Q: What does DFT-HSE06 give for the (100) surface of Ga2BAs3 (I-4m2) (3.8 Å film)?
A: The computed band gap is 1.85 eV.

Task: estimate the MGGAC result for At (astatine) (#64).
Answer: computed smallest direct gap 1.666 eV

Task: estimate the r2SCAN+D3(BJ) result for the (010) facet of Al₂ZnAu₂ (#59) (6.5 Å film).
Answer: work function 4.54 eV

Q: What does HISS give for In incorporated on the Pb sublattice (In_Pb) in PbLa₃C (#166) (1 in 7)?
A: The density of states within about 0.4 eV of the Fermi level is 0.381 states/eV per atom.

Task: estimate the vdW-DF3-opt2 result for a sheet of AuHS (Aem2) (1 layer).
Answer: cleavage energy 0.36 J/m2

Task: estimate the GFN1-xTB (tight binding) result for Al₁₀AsP₇Sb₂ (#6) (remark: doubtful: it includes the strain energy of another functional's geometry).
Answer: energy of mixing from Al5As4Sb and Al5P4Sb in the R-3m structure -26.56 meV/atom

Q: What does r2SCAN+D3(BJ) give for As incorporated on the Se sublattice (As_Se) in HgCd₂S₂Se (#44) (1 in 5)?
A: The net spin moment of the cell is 1 μB and the largest spin moment on one atom is 0.252 μB.

Q: What does DFT-HSE06 give for the (111) facet of RuMg₂H₆ (#225) (15.2 Å film)?
A: The ionization energy is 6.16 eV.

Q: What does DFT-HSE06 give for the (110) surface of Cs4CrTe4 (I-42m) (10.6 Å film) (remark: doubtful: the step to a band edge, which was taken from another method's bands, may not hold here)?
A: The computed band gap is 1.24 eV.

Task: estimate the r2SCAN+rVV10 result for Cd incorporated on the Cu sublattice (Cd_Cu) (6-fold site) in CuFeSe₂ (copper iron diselenide) (#111) (1 in 8).
Answer: net spin moment of the cell 0.999 μB and largest spin moment on one atom 3.470 μB

Q: What does BEEF-vdW give for a neutral Zn-site vacancy (V_Zn) in ZnCoRhTa (#216) (32-atom cell, from the pure elements) (remark: doubtful: it includes the strain energy of another functional's geometry)?
A: The defect formation energy is 1.80 eV.

Q: What does DFT-HSE06 give for P incorporated on the Se sublattice (P_Se) in Mn₂Sr₂OSe₂F₂ (#139) (1 in 8)?
A: The computed widest gap near the Fermi level is 2.166 eV and the computed gap between filled and empty levels is 0.000 eV.

Task: estimate the DFT-HSE06 result for the (010) surface of Cs2Cu2SSe (Amm2) (10.7 Å film).
Answer: computed smallest direct gap 1.935 eV

Q: What does DFT-PBEsol give for Ta incorporated on the Ti sublattice (Ta_Ti) (next to 12 Ti) in ZnTi₄ (#139) (1 in 20)?
A: The density of states within about 0.4 eV of the Fermi level is 1.211 states/eV per atom.

Task: estimate the DFT-HSE06 result for neutral antisite As on the Pt sublattice (As_Pt) in PtYAs (#194) (36-atom cell, from the pure elements) (remark: doubtful: it includes the strain energy of another functional's geometry).
Answer: defect formation energy 2.74 eV

Q: What does HISS+SOC give for the (11-20) facet of Ca₂AsI (#166) (4.3 Å film)?
A: The electron affinity is 2.30 eV.

Q: What does DFT-r2SCAN give for Na incorporated on the Ag sublattice (Na_Ag) in CuAl2-type In₂Ag (25% Na)?
A: The density of states within about 0.4 eV of the Fermi level is 0.361 states/eV per atom.

Q: What does DFT-r2SCAN give for Ga₂Zn₂MgBa (#164)?
A: The lattice constant a is 4.401 Å and the lattice constant c is 7.909 Å.

Q: What does DFT-PBEsol give for AlAu (#162)?
A: The density of states within about 0.4 eV of the Fermi level is 0.209 states/eV per atom.

Task: estimate the rev-vdW-DF2 result for a neutral Hf-site vacancy (V_Hf) (site 2 of 4) in ZrHf₄Se₈Te₂ (#156) (45-atom cell, from the pure elements) (remark: doubtful: it includes the strain energy of another functional's geometry).
Answer: defect formation energy 4.85 eV

Task: estimate the BEEF-vdW result for GaV₄MgC₂ (#187).
Answer: density of states within about 0.4 eV of the Fermi level 0.639 states/eV per atom

Q: What does DFT-PBEsol give for W incorporated on the Ta sublattice (W_Ta) (8-fold site) in Al₃Ta₄ (#191) (1 in 16)?
A: The substitution energy is 0.41 eV.

Q: What does DFT-HSE06 give for PdRb₂Br₂ClI (#38)?
A: The bulk modulus is 10 GPa.

Task: estimate the DFT-PBEsol result for the (100) facet of Zr₂Fe₂CSi₂ (#12) (11.9 Å film).
Answer: mean distance to the nearest neighbour 2.077 Å, distance between the film's outermost nuclei 11.08 Å and shortest distance between two atoms 1.735 Å

Q: What does DFT-r2SCAN give for CuTi₆Te₂ (#189)?
A: The density of states within about 0.4 eV of the Fermi level is 0.760 states/eV per atom.

Task: estimate the DFT-r2SCAN result for a neutral Ba vacancy in Ba4SrAu2O8 (I4/mmm) (60-atom cell).
Answer: mean outward shift of the defect site's first shell of neighbours -0.029 Å and largest shift of a host atom 2.877 Å

Q: What does DFT-r2SCAN give for a neutral Al-on-Ga antisite in InGa2Al5N8 (C222) (32-atom cell)?
A: The mean outward shift of the defect site's first shell of neighbours is -0.055 Å and the largest shift of a host atom is 0.057 Å.

Q: What does PET-MAD-S 1.6 (machine-learned potential) give for an ultrathin sheet of ordered PtS₀.₅Se₁.₅ (#6) (1 layer) (remark: doubtful: it includes the strain energy of another functional's geometry)?
A: The energy of formation is -0.42 eV/atom.

Q: What does DFT-r2SCAN give for a neutral Si vacancy (site 4 of 4) in Sn2Si4C3Ge3 (P1) (24-atom cell, from the pure elements)?
A: The defect formation energy is -0.19 eV.

Q: What does DFT-HSE06 give for a neutral Sn-site vacancy (V_Sn) in Sn₂Ga₃PtCa₃ (#157) (27-atom cell, from the pure elements) (remark: doubtful: it includes the strain energy of another functional's geometry)?
A: The defect formation energy is 0.84 eV.

Q: What does BLYP give for the (110) facet of MnNaSi₂O₆ (#15) (12.6 Å film)?
A: The ionization energy is 4.97 eV.

Q: What does DFT-PBEsol give for a neutral N-site vacancy (V_N) (4-fold site) in ordered Sc₀.₅Al₀.₅N (#26) (32-atom cell) (remark: doubtful: the moment doesn't fit the electron count, so bands are partly filled on this k-mesh)?
A: The computed widest gap near the Fermi level is 1.024 eV and the computed gap between filled and empty levels is 0.000 eV.